{"compound": "gallium phosphide", "system": "uniaxially strained by +2% along [110], zero transverse strain", "method": "PW91", "hole effective mass (harmonic mean over directions) [m_e]": 0.209, "expt.": "unstrained GaP (zincblende, F-43m): hole mass 0.5 m_e (300 K)"}
{"compound": "PtCuAl", "space_group": "Imm2", "method": "r²SCAN", "DOS within ~0.2 eV of E_F [states/eV per atom]": 0.280, "avg. Fermi velocity v_F [10⁵ m/s]": 9.661}
{"compound": "h-boron nitride", "system": "uniaxially strained by +2.4% along [112̄0], zero transverse strain", "method": "B3LYP", "calculated E_gap [eV]": 5.1, "expt.": "unstrained BN (hexagonal, P63/mmc): band gap 6.4 eV (approximate)"}
{"compound": "cubic indium phosphide", "space_group": "Pa3̄", "system": "constrained to the InAs lattice", "method": "GGA-PBEsol", "lowest ω_opt(Γ) (< 0 if imaginary) [cm^-1]": 52.69}